Within r2SCAN on HSE06 geometries, the C_B-Be_B associate in hexagonal boron nitride (at the measured lattice, charge -1, spin 1/2, about Cs symmetry, nucleus: N with 1 C at 1.36 Å, 1 B at 1.41 Å and 1 Be at 1.56 Å, 1.36 Å from the atom with the most spin) is found to have a quadrupole coupling eQVzz/h of ¹⁴N of -2.79 MHz and a net spin on the atom (in its Voronoi cell) of 0.026 electrons.
The V_O-N_O associate in A-type lanthanum(III) oxide (charge 0, spin 1/2, on the O site with 6 La at a mean 2.73 Å and the O site with 4 La at a mean 2.39 Å, about Cs symmetry, nucleus: La with 6 O at 2.30 to 2.74 Å, 5.66 Å from the atom with the most spin) was studied in DFT-HSE06, where its net spin on the atom (in its Voronoi cell) equals 0.109 electrons, its net s spin on the atom (in its PAW sphere) equals 0.002 electrons, its net p spin on the atom (in its PAW sphere) equals 0.008 electrons, its net d spin on the atom (in its PAW sphere) equals 0.013 electrons and its net f spin on the atom (in its PAW sphere) equals 0.005 electrons.
Al on Zr's site in HfZrO4 in Pc (polar orthorhombic phase, Hf and Zr in alternate (001) planes, charge -1, C1 symmetry) was studied in DFT-r2SCAN, where its mean distance from Al to 3 O neighbours (for the defect's Al, 96-site cell, one k-point) equals 1.933 Å and its net spin moment equals 0 μB.
The reaction Cl* + H* → HCl(g) (recombinative desorption) at two top atoms that face each other across a trough (Al-Cl and As-H) on otherwise clean AlAs(110) surface (1.36 nm² cell) was studied in r2SCAN+rVV10, where its change in the cell's outward dipole (after the step, with any gaseous product gone, from the surface before the step) equals 0.17 e Å.
Within r2SCAN with a full core hole, an O atom (neighbours Zn at 2.08 Å (which has 4 O), In at 2.17 Å (6 O), In at 2.18 Å (6 O), In at 2.29 Å (5 O)) in amorphous In-Ga-Zn oxide (In:Ga:Zn = 5:1:3) (defect-free, quenched sample 5, 1 eV broadening, energy scale calibrated to ZnO's measured peak) (remark: not checked against measurements; a learned potential made the glass) is found to have a peak cross-section of the O K-edge absorption (1st of 4 peaks) of 1.09 Mb, a peak cross-section of the O K-edge absorption (2nd of 4 peaks) of 0.79 Mb, a peak cross-section of the O K-edge absorption (3rd of 4 peaks) of 0.54 Mb and a peak cross-section of the O K-edge absorption (4th of 4 peaks) of 0.44 Mb.
the dissociation of adsorbed CHCCHCCHO into adsorbed CHCCHCCO and H on Rh(100) was studied in r2SCAN+rVV10//rev-vdW-DF2 (remark: the same calculation in rev-vdW-DF2 missed its lab check), where its activation barrier from the adsorbed reactant equals 1.02 eV.
Within RPBE//rev-vdW-DF2, cyclo[CH2CH2CHCHCH](ad) → HCp(ad) + H(ad) on NiAl(100) (Al-terminated) (remark: not checked against measurements) is found to have a reaction energy (each species adsorbed separately) of -0.31 eV.
Within r2SCAN+rVV10, the band of the O-H stretch of OH bonded to Hf and Zr (one mode per cell) at the reacting site after the step Hf-O-H* + Zr(NMe2)4 → Hf-O-Zr(NMe2)3* + HNMe2 (earlier: HfCl4 binds at O-H and loses Cl as HCl, then H2O replaces the grafted group's Cl with OH, releasing HCl (three times)) on α-cristobalite SiO2(101) slab bearing 4.9 single silanols (≡Si-OH) per square nanometer of surface (1.6 nm² cell) (remark: the product may have lower forms) is found to have a mean length of the stretching bonds of 0.960 Å and a Cartesian force constant between the bond's two atoms (along the bond) of 50.5 eV/Å².